We ran r²SCAN on HfRuFeGa (No. 216) and found that its net magnetic moment μ is 0.23 μ_B/atom.

When a neutral In-on-Sn antisite defect in Sr<sub>2</sub>InSn (No. 225) (supercell of 32 atoms) is calculated with N12, the DOS near E<sub>F</sub> (about ±0.4 eV) is 0.580 states/eV per atom.

We ran HLE17 on Mg2Cd2AsSe2I (P1) (remark: doubtful) and found that its hole conductivity effective mass (directional harmonic mean) is 0.864 m_e.

When Cl substituting for Te (next to 1 Cd and 3 Hg) in Cd3Hg2SeTe4 (R3m) (1 in 16) is calculated with GGA-PBEsol (remark: doubtful: it includes the strain energy of another functional's geometry), the ΔE<sub>sub</sub> is 0.04 eV.

When Pd<sub>5</sub>SnSe<sub>2</sub> (No. 139) is calculated with rev-vdW-DF2, the DOS near E<sub>F</sub> (about ±0.2 eV) is 0.415 states/eV per atom.

When a 2D slab of TaMoS<sub>2</sub>Te<sub>2</sub> (No. 6) (1-layer) is calculated with rVV10 (remark: doubtful), the E<sub>vac</sub> − E<sub>F</sub> is 4.92 eV.

When LaHg<sub>2</sub> (No. 191) is calculated with GGA-PBEsol, the ΔH<sub>f</sub> is -0.59 eV atom⁻¹.

When a (0 0 1) slab of Hf<sub>5</sub>TaRu<sub>6</sub> (No. 71) (6.8-Å-thick slab) is calculated with SG4 (remark: doubtful: it includes the strain energy of another functional's geometry), the surface energy γ is 2.51 J m⁻².

When a Sb substitutional on P in Al<sub>2</sub>BP<sub>2</sub>As (No. 119) (1 out of 18) is calculated with r²SCAN, the calculated largest gap near E<sub>F</sub> is 0.834 eV and the calculated occupied-unoccupied gap is 0.834 eV.

We ran r²SCAN+SOC on a (1 0 0) slab of AgAl<sub>8</sub> (No. 139) (12.8-Å-thick slab) and found that its surface energy γ is 1.10 J m⁻².

We ran r²SCAN on the (010) surface of MgPb3S3Se (Cm) (4.1 Å film) and found that its surface energy γ is 0.22 J m⁻².

We ran r²SCAN on Mn substituting for Ir (8-fold site) in Hf4Ir3Cu (I4/mmm) (1 in 12) and found that its DOS near E<sub>F</sub> (about ±0.4 eV) is 0.520 states/eV per atom.

When Pd<sub>4</sub>Cu<sub>3</sub>Ga<sub>2</sub> (No. 164) is calculated with GGA-PBEsol, the DOS near E<sub>F</sub> (about ±0.2 eV) is 0.231 states/eV per atom, the shear modulus (VRH average) is 53.16 GPa, the isotropic Young's modulus in the Voigt–Reuss–Hill (VRH) scheme is 145.1 GPa, the elastic modulus C<sub>11</sub> is 289.7 GPa, the elastic modulus C<sub>12</sub> is 146.6 GPa and the elastic modulus C<sub>13</sub> is 111.6 GPa.

We ran r²SCAN+rVV10 on a 2D slab of Ti<sub>2</sub>MnTe<sub>6</sub> (No. 12) (2-layer) and found that its mean nearest-neighbor separation is 2.732 Å, its out-of-plane distance between the outermost atoms is 10.15 Å and its average layer spacing d<sub>avg</sub> is 6.642 Å.

When a Re substitutional on Mo (next to 8 Mo and 4 Ni) in Mo<sub>6</sub>PtNi (No. 123) (1 out of 24) is calculated with GGA-PBEsol, the DOS near E<sub>F</sub> (about ±0.4 eV) is 0.841 states/eV per atom.

We ran GGA-PBEsol on a slab cut parallel to the (10-10) plane of BaGa<sub>5</sub> (t ≈ 8 Å, outermost Ga atoms replaced with Pt) (remark: doubtful) and found that its DOS near E<sub>F</sub> (about ±0.2 eV) is 0.495 states/eV per atom.

We ran r²SCAN+SOC on the (110) surface of Cs2HgF6 (Fm-3m) (6.4 Å film) and found that its E<sub>vac</sub> − E<sub>VBM</sub> is 7.41 eV.

We ran HSE on a neutral H interstitial in Ca<sub>3</sub>Mg<sub>7</sub>Zn<sub>2</sub> (No. 12) (supercell of 36 atoms) (remark: doubtful: the cell, or its vacuum, may be too small for this result) and found that its DOS near E<sub>F</sub> (about ±0.4 eV) is 0.463 states/eV per atom.

When GeSiO<sub>4</sub> (No. 47) is calculated with HSE, the cell volume per atom is 8.5 Å3/atom.

When a slab cut parallel to the (001) plane of Ir<sub>2</sub>O<sub>2</sub>F<sub>3</sub> (around 11 Å in thickness, indices relative to the ordered structure's axes, outermost F exchanged for Cl) is calculated with r²SCAN, the near-E<sub>F</sub> spin polarization is -16.69 % and the maximum local spin moment is 1.021 μ_B.

We ran PBEsol+D3(BJ) on AuAsO<sub>4</sub> (No. 15) and found that its hole conductivity effective mass (directional harmonic mean) is 2.389 m_e.

When WSeO<sub>6</sub> (No. 149) is calculated with MACE-MPA-0 (machine-learned potential), the enthalpy of mixing ΔH<sub>mix</sub> from the P6322 end members SeO<sub>3</sub> and WO<sub>3</sub> is -16.82 meV atom⁻¹.

We ran MS-PBEl on a (0 1 0) slab of La<sub>2</sub>AgSi<sub>2</sub> (No. 12) (8.9-Å-thick slab) and found that its E<sub>vac</sub> − E<sub>F</sub> is 2.99 eV.

We ran r²SCAN on a (1 0 0) slab of AuAsTe (No. 12) (17.7-Å-thick slab) (remark: doubtful) and found that its DOS near E<sub>F</sub> (about ±0.2 eV) is 0.326 states/eV per atom.